DFT results

| formula | system | functional | remark | result |
|---|---|---|---|---|
| F–H bond scission of HF* to F* + H* over Mo(110) | - | rev-vdW-DF2 | this method missed its lab check | activation barrier from the adsorbed reactant 0.10 eV; energy of the transition state relative to the gas-phase reactant -0.21 eV |
| dissociation of cyclo[C(CH2CH3)(SiCl2)CHCHCHCH]* into cyclo[C(CH2CH3)(SiCl)CHCHCHCH]* and Cl* on the Ni-terminated (100) slab of δ-Ni2Si (b < a < c) | - | r2SCAN+rVV10//rev-vdW-DF2 | the same calculation in rev-vdW-DF2 missed its lab check | activation barrier from the adsorbed reactant 0.33 eV |
| reaction Ru(EtCp)(dmpd)* → Ru(cyclo[C(CHCH3)CHCHCHCH])(dmpd)* + H* on Ru(0001) precovered with 3.8 NH per nm² | 1.59 nm² cell, dmpd: 2,4-dimethylpentadienyl | optB88-vdW//rev-vdW-DF2 | the same calculation in rev-vdW-DF2 missed its lab check on clean surfaces' barriers | activation barrier from the adsorbed reactant 0.72 eV; energy of the transition state less that on the clean surface, both relative to the gas 0.83 eV |
| splitting of adsorbed cyclo[CH(SiCl2)CHCHCHCH] into adsorbed Cp and adsorbed SiCl2 on the Si-terminated (111) facet of NiSi2 | - | rev-vdW-DF2 | this method missed its lab check; a much lower path may exist | activation barrier from the adsorbed reactant 1.48 eV |
| the reaction AlF* → Al* + F* on Rh(111) | - | optB88-vdW//rev-vdW-DF2 | the same calculation in rev-vdW-DF2 missed its lab check | activation barrier from the adsorbed reactant 2.25 eV; energy of the transition state relative to the gas-phase reactant -0.88 eV |
| dissociation of adsorbed OH into adsorbed H and O on N/Ti-terminated TiN(100) | - | r2SCAN+rVV10//rev-vdW-DF2 | the same calculation in rev-vdW-DF2 missed its lab check | activation barrier from the adsorbed reactant 1.13 eV |
| the reaction CCHCHCCHC* → CCHCHC* + CHC* on Co(0001) | - | rev-vdW-DF2 | this method missed its lab check; the saddle has no imaginary mode on a rigid slab; the barrier may be too low, as DFT didn't follow the whole path | activation barrier from the adsorbed reactant 0.97 eV |
| Al(N(CH3)2)(C2H5)* → Al(C2H5)* + N(CH3)2* on the Al-terminated γ-TiAl(110) surface | - | rev-vdW-DF2 | this method missed its lab check | activation barrier from the adsorbed reactant 0.72 eV |